Calculated properties

Task: estimate the DFT-r2SCAN result for Au at the Σ11 (332) symmetric tilt grain boundary about [1-10] in bcc Mo (solute swapped for a Mo atom 1.9 Å from the plane of the boundary, one per 0.93 nm² of boundary area) (remark: this method missed its lab check).
Answer: segregation energy relative to a substitutional site in bulk Mo (negative = favorable segregation) -1.10 eV